DFT results

Compound	Symmetry	Functional	Density [g cm⁻³]	Mean distance to the closest neighbouring atom [Å]	Unit-cell edge length a [Å]	c [Å]	Average Ni-site bond length (12 nearest neighbors) [Å]
ZrNiSi	P-62m	DFT-r2SCAN	6.622	2.527	6.365	3.817	2.748